First-principles data

Crystal, Method, Remark, Reaction energy with each species adsorbed separately [eV]
SiICH₃* dissociating to CH₃* + SiI* on Mo/Si-terminated tetragonal MoSi₂ (110), r2SCAN+rVV10//rev-vdW-DF2, not checked against measurements, 0.34